PBEsol predicts that Sn$_{4}$Ir [Ccce] ((001) biaxial strain, ε = +0.75%) has a density of states within about 0.2 eV of the Fermi energy of 0.420 states/eV per atom and an average in-plane normal stress (+ tensile, − compressive) of 0.489 GPa. PBEsol predicts that Mn$_{2}$ScInO$_{6}$ [P-3m1] (ferromagnetically ordered) has a density of states within about 0.2 eV of the Fermi energy of 0.139 states/eV per atom, an electron spin polarization in an energy window around E$_{F}$ of -31.89 % and a maximum local spin moment of 3.330 μB.